Simulation summary

At the DFT-r2SCAN level, ZrFe2Zn20 in Fd-3m shows an elastic constant C11 of 160 GPa, an elastic constant C12 of 75.3 GPa and an elastic constant C44 of 61.7 GPa.
According to r2SCAN+rVV10, C16H28N2O4 in P-1 has an elastic constant C45 of 3.2 GPa, an elastic constant C46 of -2.9 GPa and an elastic constant C56 of -2.1 GPa.
At the r2SCAN+rVV10 level, C26H29HgNO3 in P1 shows an elastic constant C11 of 15.3 GPa, an elastic constant C12 of 11.5 GPa, an elastic constant C13 of 4.5 GPa, an elastic constant C22 of 16.5 GPa, an elastic constant C23 of 4.6 GPa and an elastic constant C33 of 29.3 GPa.
According to DFT-r2SCAN, Ga in Cmce has an elastic constant C11 of 102 GPa, an elastic constant C12 of 30.0 GPa, an elastic constant C13 of 48.4 GPa, an elastic constant C22 of 149 GPa, an elastic constant C23 of 28.2 GPa and an elastic constant C33 of 113 GPa.
According to DFT-r2SCAN, V5MoRu2 in I4/mmm has an elastic constant C11 of 458 GPa, an elastic constant C12 of 146 GPa, an elastic constant C13 of 146 GPa, an elastic constant C33 of 455 GPa, an elastic constant C44 of 85.2 GPa and an elastic constant C66 of 83.4 GPa.
According to DFT-r2SCAN, CaPd(BO3)2 in R-3 has an elastic constant C11 of 279 GPa, an elastic constant C12 of 98.2 GPa, an elastic constant C13 of 88.8 GPa, an elastic constant C33 of 149 GPa, an elastic constant C44 of 53.6 GPa and an elastic constant C14 of 26.2 GPa.
At the DFT-r2SCAN level, beta-V4As3 shows an elastic constant C44 of 81.8 GPa, an elastic constant C55 of 79.4 GPa, an elastic constant C66 of 99.5 GPa, an elastic constant C15 of -16.8 GPa, an elastic constant C25 of 17.2 GPa and an elastic constant C35 of 23.6 GPa.
At the DFT-r2SCAN level, SrRuIn4 in Pmma shows an elastic constant C11 of 89.7 GPa, an elastic constant C12 of 55.5 GPa, an elastic constant C13 of 41.9 GPa, an elastic constant C22 of 89.1 GPa, an elastic constant C23 of 42.9 GPa and an elastic constant C33 of 87.6 GPa.
At the DFT-r2SCAN level, SrCu3Zr4O12 in Im-3 shows an elastic constant C11 of 360 GPa, an elastic constant C12 of 122 GPa and an elastic constant C44 of 82.4 GPa.
According to DFT-r2SCAN, CaCuCrS3 in P21/m has an elastic constant C11 of 85.9 GPa, an elastic constant C12 of 39.3 GPa, an elastic constant C13 of 57.3 GPa, an elastic constant C22 of 165 GPa, an elastic constant C23 of 41.3 GPa and an elastic constant C33 of 134 GPa.
According to r2SCAN+U, FeMoO4F in C2/c has an elastic constant C11 of 165 GPa, an elastic constant C12 of 25.7 GPa, an elastic constant C13 of 54.7 GPa, an elastic constant C22 of 28.9 GPa, an elastic constant C23 of 9.2 GPa and an elastic constant C33 of 116 GPa.
At the r2SCAN+rVV10 level, C22H18O8Zn in C2 shows an elastic constant C11 of 35.2 GPa, an elastic constant C12 of 9.2 GPa, an elastic constant C13 of 6.1 GPa, an elastic constant C22 of 17.2 GPa, an elastic constant C23 of 11.3 GPa and an elastic constant C33 of 13.9 GPa.
According to DFT-r2SCAN, CaSi2B2O8 in P-1 has an elastic constant C45 of -6.9 GPa, an elastic constant C46 of 9.2 GPa and an elastic constant C56 of -6.3 GPa.
According to r2SCAN+rVV10, La4Bi3Te in I4/mmm has an elastic constant C11 of 139 GPa, an elastic constant C12 of 13.6 GPa, an elastic constant C13 of 13.7 GPa, an elastic constant C33 of 139 GPa, an elastic constant C44 of 18.7 GPa and an elastic constant C66 of 18.8 GPa.
According to DFT-r2SCAN, ScTa2S4 in Imm2 has an elastic constant C44 of 62.1 GPa, an elastic constant C55 of 73.4 GPa and an elastic constant C66 of 33.5 GPa.
At the r2SCAN+rVV10 level, C4H22Cl3O10Pr in P-1 shows an elastic constant C44 of 14.2 GPa, an elastic constant C55 of 10.8 GPa, an elastic constant C66 of 11.8 GPa, an elastic constant C14 of 0.0 GPa, an elastic constant C15 of -5.9 GPa and an elastic constant C16 of -3.4 GPa.